Calculated properties

1. BCaCu3 (P-6m2, #187): PBEsol volume per atom 13.9 Å³ per atom